First-principles data

compound & space group & system & functional & remark & result \\
\hline
β-Ga$_2$O$_3$ & C2/m & bromine-for-oxygen substitution (Br$_\text{O}$), on the 4i site with 3 Ga neighbours at a mean 1.91 Å & r²SCAN & - & unpaired electrons (charge +2) 1; unpaired electrons (charge +1) 0.0; local moment on the Br atom (charge +2, in its PAW sphere) 0.28 μB \\
free-standing (011) slab of polar orthorhombic (Pca21) ZrO$_2$ with 8 cation layers & - & polar axis c, with 1 × (O replaced by NH) on each face per 38 Å² cell, faces named by its polarization as cut & PBEsol on r²SCAN+rVV10 geometries & not checked against measurements; the film left that phase as it relaxed, and what it became depends on the search; rough, as the bare film leaves this phase & energy change from the bare film (per O replaced by NH, taking up NH3 and giving off H2O, negative if favorable) 1.141 eV \\
cyclo[CH$_2$CH$_2$CHCHCH](ads) on Ir(211) & - & - & RPBE//rev-vdW-DF2 & the same calculation in rev-vdW-DF2 missed its lab check & formation energy (against CH4(g) and H2(g)) 4.44 eV \\
zinc blende ZnO with uncompensated vacancies on 6.25% of the O sites & - & stress-free, Zn48O45 cell & LDA & not checked against measurements & lattice constant a 4.444 Å \\